First-principles data

r²SCAN gives Zr3Co2Si7 in P2/m, #10 an average QTAIM atomic volume of Zr of 13.7 Å^3, an average QTAIM atomic volume of Co of 14.6 Å^3 and an average QTAIM atomic volume of Si of 15.4 Å^3.

r²SCAN gives Ba2Pd4AgGa3 in P-4m2 an average QTAIM atomic volume of Ba of 25.0 Å^3, an average QTAIM atomic volume of Pd of 23.0 Å^3, an average QTAIM atomic volume of Ag of 20.8 Å^3 and an average QTAIM atomic volume of Ga of 17.6 Å^3.